First-principles data

transition-state theory on rev-vdW-DF2//r2SCAN+rVV10 gives the reaction SiMe2(tBu)(NMe2) → C8H20NSi* + H* (by C-H scission, with the H going to the surface's N; SiMe2(tBu)(NMe2) = (tert-butyl)(dimethylamino)dimethylsilane) on bare TiN(100) surface (1.16 nm² slab cell, gas phase at 10 Pa) (remark: this method missed its lab check on sticking probabilities; the product can fall back, so it assumes a further step that takes 1 s; with estimated vibrations) a log10 of the site-normalized net reaction rate in s⁻¹ at 150 °C, with competing channels neglected of -16.2, a log10 of the site-normalized net reaction rate in s⁻¹ at 250 °C, with competing channels neglected of -16.0, a log10 of the site-normalized net reaction rate in s⁻¹ at 350 °C, with competing channels neglected of -15.8 and a log10 of the site-normalized net reaction rate in s⁻¹ at 450 °C, with competing channels neglected of -15.7.

transition-state theory on r2SCAN+rVV10 predicts that the reaction RuO4 → RuO3* + O* at a full inhibitor layer of iodoethane (bound by EtI → C2H4* + I* + ½ H2; 2.5 per nm²), less one molecule per cell, on clean (0001) surface of ruthenium (1.57 nm² slab cell, gas phase at 10 Pa) (remark: not checked against measurements; with estimated vibrations) has a log10 of the site-normalized net reaction rate in s⁻¹ at 150 °C, with competing channels neglected of 4.3, a log10 of the site-normalized net reaction rate in s⁻¹ at 250 °C, with competing channels neglected of 4.3 and a log10 of the site-normalized net reaction rate in s⁻¹ at 350 °C, with competing channels neglected of 4.2.

transition-state theory on r2SCAN+rVV10 predicts that the reaction Si(nPr)Cl3 → Si(nPr)Cl2* + Cl* (Si(nPr)Cl3 = trichloro(propyl)silane) on amorphous Al2O3 film surface with an areal OH density of 7.2/nm² (1.11 nm² slab cell, gas phase at 10 Pa) (remark: this method missed its lab check on sticking probabilities; includes a surface proton's move; one patch of a glass that a learned potential made; the product can fall back, so it assumes a further step that takes 1 s; the slab has a lower form; with estimated vibrations) has a log10 of the site-normalized net reaction rate in s⁻¹ at 150 °C, with competing channels neglected of -9.2, a log10 of the site-normalized net reaction rate in s⁻¹ at 250 °C, with competing channels neglected of -10.4, a log10 of the site-normalized net reaction rate in s⁻¹ at 350 °C, with competing channels neglected of -11.1 and a log10 of the site-normalized net reaction rate in s⁻¹ at 450 °C, with competing channels neglected of -11.7.

transition-state theory on HSE06-D3(BJ)//r2SCAN+rVV10 predicts that the reaction N-H* + HfCl4 → N-HfCl3* + HCl at a full inhibitor layer of benzotriazole (bound by benzotriazole + NH2* → C6H4N3* + NH3; 3.4 per nm²), less one molecule per cell, on amorphous Si3N4, surface groups: 4.3 NH2/nm² + 4.3 NH/nm² (1.16 nm² slab cell, gas phase at 10 Pa) (remark: not checked against measurements; from a constrained structure, not a true saddle; its edge-sharing tetrahedra may be unusually reactive; one patch of a glass that a learned potential made; the slab has a lower form; with estimated vibrations) has a log10 of the site-normalized net reaction rate in s⁻¹ at 150 °C, with competing channels neglected of -2.5, a log10 of the site-normalized net reaction rate in s⁻¹ at 250 °C, with competing channels neglected of 0.7 and a log10 of the site-normalized net reaction rate in s⁻¹ at 350 °C, with competing channels neglected of 0.8.

transition-state theory on ωB97M-V//r2SCAN+rVV10 predicts that the reaction O-H* + Ru(EtCp)2 → O-Ru(EtCp)* + EtCpH (Ru(EtCp)2 = bis(ethylcyclopentadienyl)ruthenium) at a full inhibitor layer of trimethoxy(phenyl)silane (bound by SiPh(OMe)3 + H* → SiC8H11O2* + CH4O; 2.1 per nm²), less one molecule per cell, on amorphous SiO2 film surface with an areal OH density of 4.1/nm² (1.45 nm² slab cell, gas phase at 10 Pa) (remark: not checked against measurements; one patch of a glass that a learned potential made; the product can fall back, so it assumes a further step that takes 1 s; the reference layer relaxed to a lower form; the slab has a lower form; with estimated vibrations) has a log10 of the site-normalized net reaction rate in s⁻¹ at 150 °C, with competing channels neglected of -19.6, a log10 of the site-normalized net reaction rate in s⁻¹ at 250 °C, with competing channels neglected of -18.0 and a log10 of the site-normalized net reaction rate in s⁻¹ at 350 °C, with competing channels neglected of -15.0.

transition-state theory on rev-vdW-DF2//r2SCAN+rVV10 gives the reaction O-H* + Hf(NMe2)4 → O-Hf(NMe2)3* + HNMe2 (Hf(NMe2)4 = tetrakis(dimethylamido)hafnium) at a full inhibitor layer of hexamethyldisilazane (bound by SiMe3(NHSiMe3) + H* → SiC3H9* + SiC3H11N; 2.5 per nm²), less one molecule per cell, on amorphous HfO2 film surface with an areal OH density of 6.7/nm² (1.19 nm² slab cell, gas phase at 10 Pa) (remark: not checked against measurements; from a constrained structure, not a true saddle; one patch of a glass that a learned potential made; the separated products may be too high; the top may be a constrained point on the way into the layer; with estimated vibrations) a log10 of the site-normalized net reaction rate in s⁻¹ at 150 °C, with competing channels neglected of 1.0, a log10 of the site-normalized net reaction rate in s⁻¹ at 250 °C, with competing channels neglected of -0.2 and a log10 of the site-normalized net reaction rate in s⁻¹ at 350 °C, with competing channels neglected of -1.1.

transition-state theory on optB88-vdW//r2SCAN+rVV10 predicts that the reaction [C2H3O2]* + MoCl5 → Cl* + [C2H3O2]MoCl4* at a full inhibitor layer of acetic acid (bound by AcOH → C2H3O2* + ½ H2; 6.7 per nm²) on bare Cu(111) (1.48 nm² cell, gas at 10 Pa) (remark: not checked against measurements; a higher saddle may lie on the way; an unconfirmed saddle; the adsorbed precursor is ionized, so this holds only at about one per cell; the product can fall back, so it assumes a further step that takes 1 s; with estimated vibrations) has a log10 of the site-normalized net reaction rate in s⁻¹ at 250 °C, with competing channels neglected of -7.1, a log10 of the site-normalized net reaction rate in s⁻¹ at 400 °C, with competing channels neglected of -8.5 and a log10 of the site-normalized net reaction rate in s⁻¹ at 550 °C, with competing channels neglected of -9.4.

transition-state theory on optB88-vdW//r2SCAN+rVV10 predicts that the reaction AlMe2(OiPr) → AlC4H10O* + CH3* (AlMe2(OiPr) = isopropoxodimethylaluminium) at a full inhibitor layer of acetylacetone (enol) (bound by Hacac → C5H7O2* + ½ H2; 2.7 per nm²) on clean (110) surface of tungsten (1.48 nm² slab cell, gas phase at 10 Pa) (remark: not checked against measurements; from a constrained structure, not a true saddle; the product can fall back, so it assumes a further step that takes 1 s; with estimated vibrations) has a log10 of the site-normalized net reaction rate in s⁻¹ at 150 °C, with competing channels neglected of -17.0, a log10 of the site-normalized net reaction rate in s⁻¹ at 250 °C, with competing channels neglected of -15.8 and a log10 of the site-normalized net reaction rate in s⁻¹ at 350 °C, with competing channels neglected of -15.8.

transition-state theory on r2SCAN+rVV10 predicts that the reaction NH3 → NH2* + H* on bare Mo(110) (1.12 nm² cell, gas at 10 Pa) (remark: this method missed its lab check on sticking probabilities; assumes that the H is carried off) has a log10 of the site-normalized net reaction rate in s⁻¹ at 150 °C, with competing channels neglected of 4.5, a log10 of the site-normalized net reaction rate in s⁻¹ at 250 °C, with competing channels neglected of 4.7, a log10 of the site-normalized net reaction rate in s⁻¹ at 350 °C, with competing channels neglected of 4.6 and a log10 of the site-normalized net reaction rate in s⁻¹ at 450 °C, with competing channels neglected of 4.4.